| Crystal | Symmetry | Functional | Theoretical lowest direct bandgap [eV] |
|---|---|---|---|
| Ba2NpO4 | I4/mmm | HSE06 | 2.71 |